Si2CGe (Cm), N(C) defect (site 1 of 2), 25% N by GFN1-xTB (tight binding) -> density of states within about 0.4 eV of the Fermi energy 0.206 states/eV per atom